WNb [Fd-3m, cubic], (111) slab, 14.8 Å thick layer by DFT-r2SCAN → calculated band gap 0.00 eV
ordered CsCl$_{0.75}$Br$_{0.25}$ [I4/mmm, tetragonal], (100) slab, 7.0 Å thick layer by DFT-HSE06 → calculated band gap 5.39 eV
In$_2$BaTe$_4$ [I422, tetragonal] by DFT-HSE06 → calculated band gap 1.62 eV
GeBiTe$_3$ [P2$_1$/m, monoclinic] by MS-B86bl → calculated band gap 0.00 eV